Ru(CH2CHCHCH2)(PhEt) adsorbed on Ru(0001) precovered with 3.8 NH per nm², 1.59 nm² cell, PhEt: ethylbenzene / RPBE//rev-vdW-DF2 (remark: the same calculation in rev-vdW-DF2 missed its lab check on clean surfaces; a bond is so stretched that an adsorbate may be little more than its pieces) / adsorption energy E_ads (negative = bound) 0.50 eV / adsorption energy difference from the bare surface (positive if weaker) 1.24 eV
N2 adsorbed on Rh(111) precovered with 3.0 CH2CHCH2 per nm², 1.01 nm² cell / RPBE//rev-vdW-DF2 (remark: the same calculation in rev-vdW-DF2 missed its lab check on clean surfaces) / adsorption energy E_ads (negative = bound) 0.06 eV / adsorption energy difference from the bare surface (positive if weaker) 0.27 eV